W monomer on Ta(110) with a quarter of the first-layer atoms replaced by Cu | r2SCAN+rVV10 (remark: not checked against measurements; the added element's arrangement is assumed) | hopping barrier along the easiest diffusion direction 1.485 eV | adatom–substrate atom exchange barrier 0.412 eV
a single Os adatom on monolayer 1T-PtSe2 | r2SCAN+rVV10 (remark: this method missed its lab check on barriers; the adatom is metastable, as it's lower once it enters or rearranges the surface; it may sink or react before it hops; may depend on the cell and k-mesh; functionals disagree on its spin) | hopping barrier along the easiest diffusion direction 1.147 eV
single Ga atom adsorbed on W(110) | PBEsol (remark: the same calculation in r2SCAN+rVV10 missed its lab check on barriers) | hopping barrier along the easiest diffusion direction 0.481 eV
single Ru adatom on a single pseudomorphic layer of Zn on Cu(100) | r2SCAN+rVV10 (remark: not checked against measurements; a lower site may have been missed; the adatom is metastable, as it's lower once it enters or rearranges the surface; the adatom is partly embedded, or the surface buckles under it; functionals disagree on its spin; the added element's arrangement is assumed) | hopping barrier along the easiest diffusion direction 0.631 eV